r2SCAN on r2SCAN+rVV10 geometries predicts that a surface Ni atom (bonded to 6 Al and 4 Ni, and to Cl of the adsorbate; 0.1 Å below the adsorbate-free surface's top heavy atom; one of 4 alike) beside reacted PCl3 (split into P (on Al and Ni) and 3 × Cl (on Al and Ni)) on bare NiAl(110) (coverage 1.08 per nm²) (remark: other products may be lower) has a Bader atomic charge q(Ni) in the electronic ground state of -1.36 e, a final-state Bader charge of Ni, including the core-hole charge of -0.61 e and a CLS_max − CLS_min for Ni 2p3/2 over like atoms (initial state) of 0.14 eV. r2SCAN on r2SCAN+rVV10 geometries gives a surface Ni atom (bonded to 4 Si, and to C and Co of the adsorbate; level with the adsorbate-free surface's top heavy atom) beside intact adsorbed CoCp(CO)2 on bare NiSi(010), in the setting Pnma, whose b is the shortest axis (coverage 0.89 per nm²) (remark: the thin slab distorts; the surface is metastable, as it has a lower form; partly dissociated, with a bond stretched by over 18%; a bond of the surface opens) a Bader atomic charge q(Ni) in the electronic ground state of -0.35 e and a final-state Bader charge of Ni, including the core-hole charge of -0.02 e.